Within HSE, tetragonal Cu3AsTe4 (I-42m) (remark: doubtful: it includes the strain energy of another functional's geometry) is found to have a formation energy of -0.12 eV atom⁻¹. Within HSE, RbCuC2 (P4/mmm) is found to have an absorption edge at α = 10 μm⁻¹ of 3.454 eV, a reflectance at 589 nm of 8.590 %, a 589 nm refractive index of 1.829, a k at 589 nm of 0.000, a 193 nm refractive index of 1.342 and a k at 193 nm of 0.407. Within HSE, tetragonal RaAgSF (P4/nmm) is found to have a theoretical minimum direct energy gap of 2.279 eV. rhombohedral GaAl3P3Bi (R3m) was studied in LDA, where its minimum optical phonon frequency ω_min at the Γ point (imaginary modes negative) equals 76.33 cm^-1. Within GGA-PBEsol, rhombohedral V3Mn4Si (R-3m) is found to have a formation energy of -0.47 eV atom⁻¹. Within HSEsol, orthorhombic ordered Os2Si1.5Ge1.5 (C222) is found to have a theoretical minimum direct energy gap of 1.351 eV. Within GGA-PBEsol, tetragonal Cu8Ga (I4/mmm) is found to have a formation energy of -0.05 eV atom⁻¹. rhombohedral ordered Mg0.2Hg0.8Se0.2Te0.8 (R3m) was studied in LDA (remark: doubtful: it includes the strain energy of another functional's geometry), where its formation energy equals -0.26 eV atom⁻¹. Within MACE-MPA-0 (machine-learned potential), K2Li2SrP2 (R-3m) (remark: without LO-TO splitting) is found to have an ω_max(Γ) of 336 cm^-1. trigonal ordered SnW0.5Mo0.5Se4 (P3m1) was studied in rev-vdW-DF2, where its V/N equals 22.8 Å3/atom. Within SevenNet-l3i5 (machine-learned potential), orthorhombic NaLi2Ba3SbBi2 (Ima2) is found to have a S-wave velocity of the polycrystalline material of 1.349 km s⁻¹ and a θ_D from the mean sound velocity of 138.1 K. Within PBEsol+D3(BJ), trigonal MgCd2Zn3Te6 (P3m1) is found to have an effective mass of electrons of 0.08 m_0.